Computed values

Q: What does HSE06 give for FeAuSb4 (P21/c, No. 14)?
A: The calculated band gap is 0.00 eV.

Task: estimate the r²SCAN result for MnPt5Zn2 (I4/mmm).
Answer: closest Pt–Zn contact distance 2.64 angstrom, closest Mn–Pt contact distance 2.78 angstrom and smallest platinum–platinum separation d_min 2.78 angstrom

Q: What does r²SCAN give for Fe7Si (I4/mmm, No. 139)?
A: The Si magnetic moment is -0.11 μB.

Q: What does r²SCAN give for V12ZnAl3 (Pmmm)?
A: The plasma frequency ωp is 2.73 eV, the root mean square (RMS) electron velocity on the Fermi surface is 1.96 ×10⁵ m/s, the ρ0 × λ is 14.1 ×10⁻¹⁶ Ω m², the smallest principal plasma frequency is 2.62 eV, the ωp,max is 2.83 eV and the figure of merit ρλ along the optimal transport axis is 13.0 ×10⁻¹⁶ Ω m².

Q: What does r²SCAN give for ZrBe2 (P6/mmm, No. 191)?
A: The interband part of Im ε(ω) at a photon energy of 3 eV is 7.2 and the interband part of Im ε(ω) at a photon energy of 5 eV is 11.

Task: estimate the r²SCAN result for YIr2PdB (P4/mmm, No. 123).
Answer: Y 4d PDOS per atom integrated over occupied states 2.0, EF-referenced center of mass of the occupied Y 4d partial DOS -3.26 eV, Ir 5d PDOS per atom integrated over occupied states 8.0, EF-referenced center of mass of the occupied Ir 5d partial DOS -2.96 eV, Pd 4d PDOS per atom integrated over occupied states 9.2 and EF-referenced center of mass of the occupied Pd 4d partial DOS -3.71 eV

Task: estimate the r²SCAN result for Ca3HfNb3N8 (R-3m, No. 166).
Answer: ratio of absorption cross-section to particle volume for a small sphere suspended in water at wavelengths of 400 to 700 nm 7.4 μm²/μm³ and ratio of absorption cross-section to particle volume for a small sphere suspended in water at wavelengths of 700 to 1350 nm 6.6 μm²/μm³

Q: What does r2SCAN shifted to the HSE06 gap give for devitrite (Na2Ca3Si6O16)?
A: The lowest photon energy with direct absorption coefficient α_dir ≥ 1 μm⁻¹ is 6.82 eV, the calculated absorption onset energy minus bandgap is 0.74 eV, the lowest photon energy with direct absorption coefficient α_dir ≥ 10 μm⁻¹ is 8.07 eV, the linear absorption coefficient (direct transitions, 589 nm) is 0.00 per μm and the photovoltaic efficiency limit of a 0.5 μm film from direct optical transitions is 0.0 %.

Task: estimate the r2SCAN+U result for Sr2La2Mn4O11 (I4/mmm, No. 139).
Answer: O 2p PDOS per atom integrated over occupied states 5.1 and EF-referenced center of mass of the occupied O 2p partial DOS -3.94 eV

Task: estimate the r2SCAN+U shifted to the HSE06 gap result for Li4MnW3O12 (P2, No. 3).
Answer: refractive index nb at 589 nm 2.12, 589 nm refractive index along an indicatrix axis inclined at 11° to a 2.14 and refractive index at 589 nm at 12° to the c axis 2.23

Task: estimate the r2SCAN+U result for Co2Ti3W(PO4)6 (R3, No. 146).
Answer: electron effective mass mn* (density of states) 13 mₑ, Nc at room temperature 1.2e+21 cm^-3, ΔE to next CB (same spin) 0.03 eV, separation between the spin-up and spin-down conduction band minima 0.09 eV, hole effective mass 26 mₑ and hole density-of-states effective mass 8.0 mₑ

Q: What does r²SCAN give for Ba3Sc2(PO4)4 (P21/c, No. 14)?
A: The mh* (11° from c) is 7.5 mₑ, the hole effective mass along b is 11 mₑ and the hole eff. mass (11° from bc-plane normal) is 31 mₑ.

Q: What does r²SCAN give for SrCa3Zn4 (P4/mmm)?
A: The product of resistivity and electron mean free path along the least favourable axis is 12.3 ×10⁻¹⁶ Ω m².

Task: estimate the r²SCAN result for YTiN2 (R-3m, No. 166).
Answer: heat of formation -1.83 eV per atom

Q: What does r2SCAN+U shifted to the HSE06 gap give for Fe3BO6 (Pnma, No. 62)?
A: The lowest photon energy with direct absorption coefficient α_dir ≥ 1 μm⁻¹ is 3.44 eV, the calculated absorption onset energy minus bandgap is 0.30 eV, the lowest photon energy with direct absorption coefficient α_dir ≥ 10 μm⁻¹ is 3.69 eV, the linear absorption coefficient (direct transitions, 589 nm) is 0.00 per μm and the photovoltaic efficiency limit of a 0.5 μm film from direct optical transitions is 1.6 %.

Q: What does HSE06 give for Na3NdTm2Te6 (C2/m, No. 12) (remark: 4f levels left out)?
A: The calculated band gap is 1.78 eV.